Simulation summary

## near-interfacial O_i defect in an a-Al₂O₃/a-InGaZnO₄ stack, 0.5 Å past interface 2 into the amorphous InGaZnO₄, for q = +2 bound to 1 O + 1 Zn, for q = -2 bound to 1 Al + 2 In + 1 Zn
DFT (r2SCAN) results
remark: one site in one model; a metastable level in HSE06; the glass itself may hold the carrier; not converged with the cell's size; its depth differs with its charge; the same calculation in HSE06 missed its lab check
0/-1 trap level above the valence band edge of amorphous InGaZnO₄: 0.79 eV

## hydroxylated α-Al2O3(0001), with 15.3 bridging OH per nm², C atom (in C2H5Al; bonded to 2 H and Al) of the adsorbed product of the step O-AlMe2* + O → O-AlMe(CH2)* + OH (earlier: AlMe3 monomer binds at O-H and loses Me as CH4), coverage 0.73 per nm²
PBEsol ΔSCF on r2SCAN+rVV10 geometries results
remark: not checked against measurements; the product may have lower forms; less sure, as electrons probably drifted into a level that the hole pulls down; about the mean of a spin-split line
C 1s binding energy shift relative to C bonded to 3 H and Al in gas-phase trimethylaluminum: -1.67 eV

## orthorhombic Pmc2₁ MgZnO₂ with Nb at 1.3×10²¹ cm⁻³ on 6.25% of Mg sites, atomically ordered alloy, neutral dopants on a regular lattice, r2SCAN cell of the dopant-free crystal, SOC off
TASK on r2SCAN geometries results
remark: the same calculation in HSE06 missed its lab check
calculated change in the gap between the host-like VBM and CBM on doping: -0.097 eV

## breaking of the Si-N bond by H₂PO₄⁻(aq) in SiN_x modeled as the cluster Si(NHSiH₃)₂(NH₂)-NH₂, with 3 extra explicit water molecules and 1 M etchant, via an associative route
ωB97M-V/C-PCM//B3LYP-D4 results
remark: this method missed its lab check
G_rel of the 3rd TS (Si-N bond-breaking step, T = 25 °C, zero at isolated reactants): 11.3 kJ/mol
relative Gibbs energy of the post-reaction complex (25 °C, separated reactants as zero): -34.1 kJ/mol

## Zn adatom on Ag(100)
r2SCAN+rVV10 results
shortest interatomic distance to Ag at the top of the lowest hopping barrier: 2.57 Å
perpendicular height at the transition state for the most favourable hop, referenced to the clean surface's highest atom: 2.13 Å
net Bader charge at the saddle point of the lowest-energy hopping path: 0.13 e
abs(ms) of the adatom from Hirshfeld partitioning, saddle point of the lowest-barrier hop: 0.00 μB

## amorphous In-Ga-Zn oxide (In:Ga:Zn = 1:2:1), O vacancy with two H 2.4 and 2.7 Å away (charge +1; as H2; the missing O was bonded to 1 In, 1 Ga and 1 Zn; the metals nearest to the vacant site are Ga at 2.0 Å, Zn at 2.0 Å, In at 2.9 Å, Ga at 3.1 Å and Ga at 3.2 Å)
LAK on r2SCAN geometries results
remark: not checked against measurements; a learned potential made the glass; this form is never the stable one in HSE06
root-mean-square width of the entire electron spin resonance spectrum arising from indium, gallium and hydrogen hyperfine interactions: 83.6 mT
RMS field spread σB of the whole In, Ga and H EPR hyperfine pattern about its center of gravity (largest single-nucleus contribution excluded): 10.2 mT
fractional spin participation ratio in a supercell of approximately 170 atoms: 0.034

## reaction Ir(EtCp)(cod)(g) + 13/12 HCHO(g) → Ir(s) + 13/6 cyclo[C(CHCH3)CHCHCHCH](g) + 11/12 CH4(g) + 13/12 H2O(g), cod: 1,5-cyclooctadiene
optB88-vdW//rev-vdW-DF2 results
remark: this method missed its lab check, putting depositions too far uphill
electronic contribution to the reaction energy: -0.03 eV
reaction Gibbs energy at 200 °C with all gaseous species at partial pressures of 1 bar: -2.09 eV
reaction Gibbs energy at 300 °C with all gaseous species at partial pressures of 1 bar: -2.49 eV
reaction Gibbs energy at 400 °C with all gaseous species at partial pressures of 1 bar: -2.89 eV

## Ta atom inserted into amorphous SiO₂, q = +2, midgap Fermi level, mean over the most stable site in each supercell
HSE06 on r2SCAN geometries results
remark: not checked against measurements; a learned potential made the glass
E_sol vs. isolated Ta atom: -3.62 eV

## gaseous TaF4(OiPr), name: tetrafluoro(isopropoxo)tantalum
binary-encounter-Bethe (BEB) theory on G0W0 levels//ωB97X-D3(BJ) results
remark: not checked against measurements
total electron-impact ionization cross section at the peak: 17.9 Å²
electron impact energy at maximum σ_ion: 97 eV

## second transition state in the aqueous cleavage of the Si-C bond of Si(OH)2-CH2 in the ring Si(OH)2CH2(SiH2CH2) (a cluster model of SiC or SiCO) by F⁻, 3 further explicit waters, etchant at 1 mol/L, associative path; at this point: Si-C breaks and H transfer
B3LYP-D4/C-PCM results
r(Si–C_leaving): 2.669 Å
magnitude of the imaginary frequency ν‡: 195 cm^-1

## monoclinic (P21/c) Hf0.5Zr0.5O2 with Sr on 3.12% of the cation sites and Ta on 6.25% of the cation sites, stress-free, one quasi-random Zr15Hf14Ta2SrO64 cell
DFT (r2SCAN) results
remark: not checked against measurements
shortest pseudocubic lattice parameter: 5.139 Å
middle pseudocubic lattice parameter: 5.213 Å
maximum pseudocubic lattice parameter: 5.314 Å

## SiH₃N(CH₃)₂* → N(CH₃)₂* + SiH₃* on tetragonal MoSi₂(112) (Si-terminated) with 1.8 C₆H₆/nm² preadsorbed, periodic surface cell of 1.65 square nanometres
RPBE//rev-vdW-DF2 results
remark: the barrier may be too high, as the path starts above the reactants' lowest state; the surface itself rearranges; any barrier to entering the layer is left out
apparent activation barrier, referenced to the gas-phase reactant: 1.78 eV

## dinickel silicide (Pnma, No. 62), He interstitial defect (Heᵢ), in equilibrium with helium at 1 bar, assuming no compound precipitates
RPBE on rescaled r2SCAN geometries results
remark: not checked against measurements
log10 of the helium solubility (atoms per host atom) at 100 °C: -69.8
log10 of the helium solubility (atoms per host atom) at 400 °C: -41.8
log10 of the helium solubility (atoms per host atom) at 800 °C: -28.8

## amorphous In-Ga-Zn oxide (In:Ga:Zn = 5:1:3), O atom (bonded to 4 In; 3.57 Å from the defect) at an O vacancy (charge 0; the missing O was bonded to 4 In; nearest metals In at 1.8 Å, In at 1.9 Å, In at 1.9 Å, In at 3.6 Å and In at 3.7 Å)
LAK on r2SCAN geometries results
remark: such values missed their lab check; a learned potential made the glass; the sign means little, as η is near 1
¹⁷O quadrupolar coupling constant C_Q: -3.24 MHz

## amorphous InGaZnO_x (In/Ga/Zn molar ratio 3/2/1), O atom (bonded to 3 In; 3.08 Å from the defect) at interstitial H (charge -1; as a hydroxyl; nearest metals Ga at 2.4 Å, In at 2.5 Å, In at 2.8 Å, In at 3.0 Å and In at 3.6 Å)
DFT (r2SCAN) results
remark: such values missed their lab check; a learned potential made the glass; it may ionize in a larger cell; metals trap two of the electrons, and in HSE06 such forms are almost never as stable as charge +1
¹⁷O quadrupolar coupling constant C_Q: 4.55 MHz
EFG tensor asymmetry: 0.55

## Ta-decorated Σ9 [11̄0] (221) symmetrical tilt GB in CsCl-type NiAl (Ta on Ni sites), boundary loaded with 1.35 solute atoms per nm²
LAK + Landauer transport results
remark: the same calculation in r2SCAN missed its lab check on pure metals' clean boundaries; a lower structure may exist; may not be converged
ΔRA relative to the clean boundary: 0.040 fΩ m²
resistance–area product (RA): 1.22 fΩ m²
mean electron reflection probability: 56.3 %
G/A (Landauer): 0.4623 ×10¹⁵ S/m²

## reactant complex of the gas-phase reaction MoCp2 + SiH(OSiH3)3 → MoH(Si(OSiH3)3)Cp2, triplet; second reactant: a molecular model of a hydride; surface modeled: silica
PW6B95-D3(BJ)//ωB97X-D3(BJ) results
remark: not checked against measurements
ΔH(298 K) relative to separated reactants: -27.5 kJ/mol

## H2O2 adsorbed on Rh(111) precovered with 11.9 O per nm², 1.01 nm² cell
RPBE//rev-vdW-DF2 results
remark: the same calculation in rev-vdW-DF2 missed its lab check on clean surfaces
adsorption energy, with more negative values meaning stronger binding: -0.04 eV

## Zr substituted for one Si atom in the top plane of the Si-terminated MnP-type RhSi(011) surface, crystal axes b, a, c in order of increasing length
r2SCAN+rVV10 on rescaled rev-vdW-DF2 geometries results
remark: the same calculation in rev-vdW-DF2 missed its lab check on pure metals
substitution energy of Zr for Si relative to bulk Zr and bulk Si: 0.25 eV

## hafnium silicate (I4₁/amd, No. 141), Sn dopant on a Hf site (Sn_{Hf}), charge +1, spin 1/2, about C1 symmetry, nucleus: Si with 4 O at 1.61 to 1.66 Å, 2.94 Å from the atom with the most spin
DD-PBE0 on HSE06 geometries results
net spin within the atom's Voronoi cell: -0.004 electrons

## SiO2 on Si(110), Si atom (bonded to 1 O at 1.65 Å and 3 Si at 2.33 to 2.38 Å; bonded to the added O; 0.8 Å into the Si from the interface) at interstitial O (charge 0; 0.7 Å into the Si from the interface) in a stack
HSE06 ΔSCF results
remark: atoms' shifts narrowly missed their lab check; one small model of the interface; the frozen core made Si's shifts 12% too large in test molecules
binding-energy shift of the Si 2p photoemission line from its mean position in the defect-free Si interior: 0.55 eV

## a single Au adatom on Ta(100)
r2SCAN+rVV10 results
remark: this method missed its lab check on barriers
minimum activation energy for surface diffusion by hopping: 0.612 eV

## perovskite CaTiO₃ supercell of 8 formula units with 1 Ti replaced by Sc and another 1 by Ta, most favorable arrangement found, cell and ions relaxed, space group P1, referred to pseudo-cubic axes a ≤ b ≤ c
DFT-PBEsol results
remark: not checked against measurements; functionals disagree on how polar it is; the cell is polar, so this may be a frozen ferroelectric's response; includes local shifts around the defects
P_ion (formal charges): 8.6 μC/cm²

## amorphous Ga-Zn oxide (Ga:Zn = 1:5), O atom (bonded to 1 Ga and 3 Zn; 2.66 Å from the defect) at an O vacancy holding two H (charge 0; as two H on metals; the missing O was bonded to 4 Zn; nearest metals Zn at 2.0 Å, Zn at 2.1 Å, Zn at 2.4 Å, Zn at 2.8 Å and Zn at 2.9 Å)
LAK on r2SCAN geometries results
remark: such values missed their lab check; a learned potential made the glass; includes a lasting rearrangement of the glass
¹⁷O quadrupolar coupling constant C_Q: 2.62 MHz

## gas-phase abstraction Ti(N(CH3)2)2Cl2 + SiCl3 → Ti(N(CH3)2)2Cl + SiCl4
PW6B95-D3(BJ)//ωB97X-D3(BJ) results
remark: the same calculation in ωB97M-V missed its lab check on transition metals' reaction enthalpies
298 K reaction enthalpy: -19.8 kJ/mol

## CoCp2 adsorbed on bare Mo(110), molecular adsorption, coverage 0.89 nm⁻²
r2SCAN+rVV10 results
remark: partly dissociated, with a bond stretched by over 18%
net charge of the adsorbed species by Bader partitioning: -2.07 e
work function shift upon adsorption: -1.06 eV

## H-decorated O vacancy close to the interface of Si₄O₅N₂ on Si(001), 1.5 Å from interface 1 on the amorphous Si₄O₅N₂ side
hybrid DFT (HSE06) results
remark: one site in one model; the passivant doesn't stay bonded at the defect; its rebonding leaves an atom further out short of a bond; not checked against measurements
E_bind of H (isolated-atom reference, positive = stable against loss of the atom), same charge 0 with and without the atom: 1.12 eV

## HfZrO4 (Pc), Si on Hf's site next to interstitial O, polar orthorhombic phase, Hf and Zr in alternate (001) planes, charge -1, spin 1/2, about C1 symmetry, nucleus: Zr with 8 O at 2.13 to 2.45 Å, 2.29 Å from the atom with the most spin
r2SCAN on HSE06 geometries results
remark: this charge is never the stable one; the isotropic part is numerically unsure by about 3 MHz; the isotropic part lacks core polarization; in a test radical the isotropic part was over 25% off the all-electron value
isotropic ⁹¹Zr HFCC: 9.03 MHz

## 4H-silicon carbide (P6₃mc, No. 186), Mg dopant on a Si site next to a Si antisite on the C site (Mg_{Si}–Si_{C}), 4H polytype, charge -1, spin 1/2, on the quasi-cubic site of C and the quasi-cubic site of Si, about C3v symmetry, nucleus: Si with 3 Si at 2.17 Å and 1 Mg at 2.40 Å, part of the defect and with the most spin
DD-PBE0 on HSE06 geometries results
remark: the isotropic part lacks core polarization
isotropic hyperfine constant a(²⁹Si): -275 MHz
anisotropic ²⁹Si hyperfine constant b (A∥ = a + 2b): -59.9 MHz

## cubic Y2O3 (Ia-3), N on O's site next to Si on Y's site, charge -1, spin 1/2, on the Y site with 6 O at a mean 2.28 Å, about C1 symmetry, nucleus: O with 1 Si at 1.69 Å and 3 Y at 2.50 to 2.78 Å, 2.62 Å from the atom with the most spin
hybrid DFT (HSE06) results
remark: this charge is never the stable one
net p-electron spin within the atom's projector augmented-wave sphere: 0.008 electrons

## the first intermediate in the aqueous cleavage of the Ge-Ge bond of GeH2-Ge on an edge of a ten-atom cage cut from germanium and capped with H, as on a (100) face (a cluster model of germanium) by water, 3 further explicit waters, in pure water, direct path with no adduct; at this point: with the bond broken and a new group on the center
ωB97M-V/SMD//B3LYP-D4 results
q_IAO(central Ge): 0.68 e
charge of the departing Ge atom in the intrinsic atomic orbital basis: -0.38 e
bond order (Wiberg) of the new Ge–O linkage: 0.69

## indium zinc oxide (amorphous, 5 In per 1 Zn), O atom (bonded to 3 In and 1 Zn; 2.78 Å from the defect) (the lower in coupling of 2 such) at an O vacancy (charge 0; the missing O was bonded to 3 In; nearest metals In at 1.5 Å, In at 1.9 Å, In at 2.7 Å, In at 2.8 Å and Zn at 2.9 Å)
DFT (r2SCAN) results
remark: such values missed their lab check; a learned potential made the glass
¹⁷O quadrupolar coupling constant C_Q: 1.26 MHz
EFG tensor asymmetry: 0.52